First-principles data

compound, symmetry, case, theory, remark, result
SiClCH3* → SiCH3* + Cl* on Si-terminated TiSi(210) (b < c < a), -, -, harmonic transition-state theory on rev-vdW-DF2, this method missed its lab check on barriers, "log10 k_f(200 °C) in s⁻¹ 10.2; log10 k_f(300 °C) in s⁻¹ 10.7; log10 k_f(400 °C) in s⁻¹ 11.0; log10 of the reverse rate coefficient in s⁻¹ per surface site at 300 °C, for unit coverages of the reacting species 12.0"
conversion of adsorbed Ir(CH2CHCH2)2 and adsorbed oxygen into adsorbed Ir(CH2CHCH2)(CH2CCH2) and adsorbed OH on Ir(211), -, -, r2SCAN+rVV10//rev-vdW-DF2, the same calculation in rev-vdW-DF2 missed its lab check, activation barrier from reactants adsorbed at infinite separation 1.76 eV
alpha-alumina, R-3c, "S atom occupying an O lattice site, spin magnetic moments of 1 and 0 μB in charge states +3 and +2, respectively, metastable in charge state +3", HSE06 + one-dimensional multiphonon theory, "one charge is never the lowest (negative U); the repulsion is overstated; depends on where the coupling is taken; such values missed their lab check badly, and real capture can be far faster", "direct multiphonon hole capture cross-section at 300 K, charge state +2 5.3e-22 cm²; direct multiphonon hole capture cross-section at 150 K, charge state +2 2.8e-24 cm²; direct multiphonon hole capture cross-section at 450 K, charge state +2 8.8e-21 cm²; hole capture coefficient C_p at 300 K by direct multiphonon capture, initial charge state +2 4.2e-15 cm³/s; thermal activation energy of σ_p near 300 K, hole capture by the defect in charge state +2 0.19 eV"
gas-phase dissociative electron attachment e⁻ + NHiPr → iPr⁻ + NH, -, parent molecule: isopropylaminyl radical, B2GP-PLYP-D3(BJ)//ωB97X-D3(BJ), not checked against measurements, 0 K thermochemical threshold energy 3.56 eV
IGZO (InGaZnO4), P2/m, "N atom occupying an O lattice site, Ga and Zn ordered in rows, charge 0, spin 1/2, on the O site with 2 Ga and 2 Zn at a mean 2.03 Å, about Cs symmetry, nucleus: O with 1 Ga at 1.95 Å and 3 In at 2.20 to 2.22 Å, 2.83 Å from the atom with the most spin, mean of 2 alike", HSE, -, site-projected net spin of p character (PAW sphere) 0.019 electrons
amorphous SiO2 surface bearing 4.1 OH groups per nm², -, "reaction C3H9Si* + H2O → C3H10OSi + H* at a full inhibitor layer of (dimethylamino)trimethylsilane (bound by SiMe3(NMe2) + H* → SiC3H9* + C2H7N; 2.8 per nm²), slab cell with a surface area of 1.45 nm²", r2SCAN+rVV10, one patch of a glass that a learned potential made; the slab has a lower form, Si–O separation at the saddle point for the bond that forms 1.89 Å; H–O separation at the saddle point for the bond that forms 1.51 Å; O–H separation at the saddle point for the bond that breaks 1.02 Å; Si–O separation at the saddle point for the bond that breaks 2.03 Å; lower bound on the magnitude of the imaginary vibrational frequency at the transition state 215 cm⁻¹; ΔZPE‡ relative to the separated reactants 0.07 eV
reaction [Al(C6H6O7)(H2O)3]⁺(aq) ⇌ [Al(C6H5O7)(H2O)3](aq) + H⁺(aq), -, "ligand, in any protonation state: citrate", ωB97M-V/SMD//B3LYP-D4 with no outer waters and a literature proton hydration energy, this method missed its lab check; the method's mean absolute error on like measurements is 4.1 log units, acidity constant pK_a at 25 °C -1.9; standard molar Gibbs energy of reaction at 25 °C -10.6 kJ mol⁻¹
gas-phase dissociation AsH2(tBu)⁺ → AsH2 + tBu⁺, -, -, ωB97M-V//ωB97X-D3(BJ), not checked against measurements, 0 K dissociation energy 0.49 eV
LaNi4B, P6/mmm, structure optimized with r2SCAN, HSE06 + Boltzmann transport with a constant mean free path, the same calculation in r2SCAN missed its lab check; so anisotropic that a polycrystal's value can lie far from the mean, Hall carrier concentration n_H at 295 K (from the magnitude of the mean R_H) 1.53 ×10²² cm⁻³; Hall-effect mobility at 295 K per nm of carrier mean free path 2.25 cm²/Vs
gas-phase reaction Si(CH3)3(N(CH3)2) + Si(OH)3(Si(OH)3) → Si(CH3)3(Si(OH)3) + Si(OH)3(N(CH3)2), -, "second reactant: a molecular model of an oxygen vacancy, which is an Si-Si bond; surface modeled: silica", PW6B95-D3(BJ)//ωB97X-D3(BJ), "not checked against measurements; part of the path wasn't followed, so the barrier may be higher", ΔH‡(298 K) relative to separated reactants on the singlet surface 98.5 kJ mol⁻¹
atomic H adsorbed on Ru(0001) precovered with 1.3 dmbd per nm², -, "1.59 nm² cell, dmbd: 2,3-dimethylbutadiene", r2SCAN+rVV10//rev-vdW-DF2, the same calculation in rev-vdW-DF2 missed its lab check on clean surfaces, formation energy E_f with respect to gaseous H2 -0.67 eV
"Sn-doped SiGe (F-43m, 3.7×10²⁰ cm⁻³, 1.56% of Si sites substituted)", -, "atomically ordered alloy, neutral dopants on a regular lattice, r2SCAN cell of the dopant-free crystal, SOC off", HSE06 on r2SCAN geometries, not checked against measurements, "VBM energy of the doped crystal relative to the pristine VBM, after alignment at the host cores 0.019 eV; Bloch spectral weight of the VB edge 99 %; tin character of the valence band edge 1.9 %; CBM shift upon doping, with host-core alignment 0.000 eV; fraction of spectral weight preserved at the conduction band edge 99 %; projection of the CBM state onto Sn 0.9 %"
am-Ga2O3, -, "O atom (bonded to 3 Ga; 2.67 Å from the defect) at an O vacancy holding one H (charge +1; as H on metal; the missing O was bonded to 4 Ga; nearest metals Ga at 1.8 Å, Ga at 2.1 Å, Ga at 2.2 Å, Ga at 2.3 Å and Ga at 3.4 Å)", HSE06 on r2SCAN geometries, such values missed their lab check; a learned potential made the glass, ¹⁷O quadrupolar coupling constant C_Q 4.45 MHz
the reaction Ir(CH2CHCH2)(CO)* → Ir(CH2CHCH2)* + CO* on Al/Ir-terminated IrAl(110), -, -, RPBE//rev-vdW-DF2, -, forward activation barrier from the adsorbed reactant 0.59 eV
clean (0001) surface of cobalt, -, "surface Co atom (bonded to 9 Co, and to Cl of the adsorbate; 0.1 Å above the adsorbate-free surface's top heavy atom; one of 6 alike) beside reacted MoCl5 (split into Cl4Mo (on Co) and Cl (on Co)), coverage 1.19 × 10¹⁴ cm⁻²", r2SCAN ΔSCF on r2SCAN+rVV10 geometries, "its lab check passed, but had no case like this; its calibration, in a metal, may not carry over; other products may be lower; about the mean of a spin-split line", "Co 2p3/2 core-level binding energy (CLBE, Fermi-level reference, aligned to one measured peak) 778.22 eV"
gaseous GaMe2(NH2), -, name: amidodimethylgallium, B2GP-PLYP-D3(BJ)//ωB97X-D3(BJ), not checked against measurements, adiabatic ionization potential 8.56 eV